Calculated properties

[harmonic transition-state theory on r2SCAN+rVV10//rev-vdW-DF2] reaction NiCl* → Ni* + Cl* on Al/Ni-terminated NiAl(110) precovered with 7.5 AlCl per nm², A = 0.94 nm² (remark: the same calculation in rev-vdW-DF2 missed its lab check on clean surfaces' barriers; the layer rearranges into a higher form than its reference, and a lower one may exist; the barrier may be far too high, as the top wasn't joined to the reactant; no saddle, as the path falls straight to the products): log10 kf(200 °C) in s⁻¹ = 5.5, log10 kf(300 °C) in s⁻¹ = 6.6, log10 kf(400 °C) in s⁻¹ = 7.5
[harmonic transition-state theory on optB88-vdW//rev-vdW-DF2] adsorbed MoI4 + adsorbed H → adsorbed MoI3 + adsorbed HI on Si-terminated tetragonal MoSi2(112) (remark: the same calculation in rev-vdW-DF2 missed its lab check on barriers; close to its periodic image, so may depend on the cell's size; further bonds break past the saddle): log10(kf/s⁻¹) at 200 °C, per site at unit coverages = -4.5, log10(kf/s⁻¹) at 300 °C, per site at unit coverages = -1.4, log10(kf/s⁻¹) at 400 °C, per site at unit coverages = 0.7, lg(k_rev/s⁻¹) at 300 °C, site-normalised, unit coverages = -2.2
[harmonic transition-state theory on RPBE//rev-vdW-DF2] dissociation of adsorbed Al(CH3)F2 into adsorbed Al(CH3)F and an adsorbed F atom on Al-terminated γ-TiAl(110): log10 kf(200 °C) in s⁻¹ = 7.1, log10 kf(300 °C) in s⁻¹ = 8.2, log10 kf(400 °C) in s⁻¹ = 8.9, lg(k_rev/s⁻¹) at 300 °C, site-normalised, unit coverages = 11.6, common logarithm of the reaction probability per molecule striking the surface from the gas at 300 °C = 0.0
[harmonic transition-state theory on optB88-vdW//rev-vdW-DF2] the reaction CH3C(O)NCH2* → CH3C(O)NCH* + H* on Rh(111) (remark: the same calculation in rev-vdW-DF2 missed its lab check on barriers): log10 kf(200 °C) in s⁻¹ = 5.7, log10 kf(300 °C) in s⁻¹ = 7.1, log10 kf(400 °C) in s⁻¹ = 8.0, lg(k_rev/s⁻¹) at 300 °C, site-normalised, unit coverages = 7.5, common logarithm of the reaction probability per molecule striking the surface from the gas at 300 °C = 0.0
[harmonic transition-state theory on r2SCAN+rVV10//rev-vdW-DF2] the reaction HCOOH* + Cl* → HCOO* + HCl* on Mo(321) (remark: the same calculation in rev-vdW-DF2 missed its lab check on barriers): log10(kf/s⁻¹) at 200 °C, per site at unit coverages = -3.5, log10(kf/s⁻¹) at 300 °C, per site at unit coverages = -0.6, log10(kf/s⁻¹) at 400 °C, per site at unit coverages = 1.4, lg(k_rev/s⁻¹) at 300 °C, site-normalised, unit coverages = 10.8
[harmonic transition-state theory on r2SCAN+rVV10//rev-vdW-DF2] dissociation of adsorbed AlH(CH3)2 into adsorbed AlH(CH3) and CH3 on Al-terminated θ-CuAl2(001) with 6.8 preadsorbed CH3 per nm², A = 1.46 nm² (remark: the same calculation in rev-vdW-DF2 missed its lab check on clean surfaces' barriers; the surface itself rearranges; the layer rearranges into a higher form than its reference, and a lower one may exist; the saddle has no imaginary mode on a rigid slab): log10 kf(200 °C) in s⁻¹ = 7.9, log10 kf(300 °C) in s⁻¹ = 8.7, log10 kf(400 °C) in s⁻¹ = 9.3, lg(k_rev/s⁻¹) at 300 °C, site-normalised, unit coverages = 11.1
[harmonic transition-state theory on r2SCAN+rVV10//rev-vdW-DF2] reaction Mo((CH3)3CN)2(N(CH3)2)2* → Mo((CH3)3CN)2(N(CH3)2)* + N(CH3)2* on Mo/N-terminated β-Mo2N(001) (remark: the same calculation in rev-vdW-DF2 missed its lab check on barriers; the program warned about an electronic state): log10 kf(200 °C) in s⁻¹ = 5.4, log10 kf(300 °C) in s⁻¹ = 6.8, log10 kf(400 °C) in s⁻¹ = 7.9, lg(k_rev/s⁻¹) at 300 °C, site-normalised, unit coverages = 4.8, common logarithm of the reaction probability per molecule striking the surface from the gas at 300 °C = 0.0
[harmonic transition-state theory on r2SCAN+rVV10//rev-vdW-DF2] reaction Ti(NH2)CpCl3* → TiCpCl3* + NH2* on N/Ti-terminated TiN(100) (remark: the same calculation in rev-vdW-DF2 missed its lab check on barriers): log10 kf(200 °C) in s⁻¹ = -1.3, log10 kf(300 °C) in s⁻¹ = 1.3, log10 kf(400 °C) in s⁻¹ = 3.1, lg(k_rev/s⁻¹) at 300 °C, site-normalised, unit coverages = 9.6
[harmonic transition-state theory on optB88-vdW//rev-vdW-DF2] elementary step Al(CH3)Cl* + * → Al(CH3)* + Cl* on Cu(111) (remark: the same calculation in rev-vdW-DF2 missed its lab check on barriers; the saddle has no imaginary mode on a rigid slab): log10 kf(200 °C) in s⁻¹ = 9.2, log10 kf(300 °C) in s⁻¹ = 9.7, log10 kf(400 °C) in s⁻¹ = 10.1, lg(k_rev/s⁻¹) at 300 °C, site-normalised, unit coverages = 12.1
[harmonic transition-state theory on RPBE//rev-vdW-DF2] elementary step CO2* → CO* + O* at the Al/Ir-terminated (110) surface of IrAl (remark: the reactant is unbound in this method, so this means little): log10 kf(200 °C) in s⁻¹ = 12.1, log10 kf(300 °C) in s⁻¹ = 12.4, log10 kf(400 °C) in s⁻¹ = 12.6
[harmonic transition-state theory on RPBE//rev-vdW-DF2] reaction TiCpCl3* + SiCl3* → TiCpCl2* + SiCl4* on Si-terminated C54-TiSi2(111) (remark: DFT didn't follow the whole path; further bonds break past the saddle): log10(kf/s⁻¹) at 200 °C, per site at unit coverages = -3.1, log10(kf/s⁻¹) at 300 °C, per site at unit coverages = -0.6, log10(kf/s⁻¹) at 400 °C, per site at unit coverages = 1.2, lg(k_rev/s⁻¹) at 300 °C, site-normalised, unit coverages = 3.7
[harmonic transition-state theory on RPBE//rev-vdW-DF2] reaction Ir(CH2CHCHCH2)(Cp)* + H* → Ir(CH2CHCHCH2)* + CpH* on Ir(211) (remark: the barrier may be far too high, as the path may not begin at the reactant's lowest pose; DFT didn't follow the whole path): log10(kf/s⁻¹) at 200 °C, per site at unit coverages = -11.5, log10(kf/s⁻¹) at 300 °C, per site at unit coverages = -7.2, log10(kf/s⁻¹) at 400 °C, per site at unit coverages = -4.2, lg(k_rev/s⁻¹) at 300 °C, site-normalised, unit coverages = -24.0
[harmonic transition-state theory on optB88-vdW//rev-vdW-DF2] reaction dmap* → CH3N(CH3)CHCH(CH3)O* + H* on Si-terminated NiSi2(111), dmap: 1-dimethylamino-2-propoxide (remark: the same calculation in rev-vdW-DF2 missed its lab check on barriers; the barrier may be too low, as DFT didn't follow the whole path): log10 kf(200 °C) in s⁻¹ = 1.2, log10 kf(300 °C) in s⁻¹ = 3.6, log10 kf(400 °C) in s⁻¹ = 5.2, lg(k_rev/s⁻¹) at 300 °C, site-normalised, unit coverages = 6.4
[harmonic transition-state theory on r2SCAN+rVV10//rev-vdW-DF2] elementary step RuH(PF3)* → Ru(PF3)* + H* on the Ru/Si-terminated (110) surface of RuSi in the CsCl structure type (remark: the same calculation in rev-vdW-DF2 missed its lab check on barriers): log10 kf(200 °C) in s⁻¹ = 6.4, log10 kf(300 °C) in s⁻¹ = 7.6, log10 kf(400 °C) in s⁻¹ = 8.5, lg(k_rev/s⁻¹) at 300 °C, site-normalised, unit coverages = 11.8
[harmonic transition-state theory on optB88-vdW//rev-vdW-DF2] the reaction Al(N(CH3)2)(CH3)* → Al(CH3)* + N(CH3)2* on Al-terminated Al3Ti(110) (remark: the same calculation in rev-vdW-DF2 missed its lab check on barriers): log10 kf(200 °C) in s⁻¹ = 5.0, log10 kf(300 °C) in s⁻¹ = 6.5, log10 kf(400 °C) in s⁻¹ = 7.5, lg(k_rev/s⁻¹) at 300 °C, site-normalised, unit coverages = 8.2
[harmonic transition-state theory on RPBE//rev-vdW-DF2] reaction AlCpCl* → Al(Cp)* + Cl* on Al-terminated Al3Ta(110): log10 kf(200 °C) in s⁻¹ = 8.8, log10 kf(300 °C) in s⁻¹ = 9.4, log10 kf(400 °C) in s⁻¹ = 9.9, lg(k_rev/s⁻¹) at 300 °C, site-normalised, unit coverages = 12.1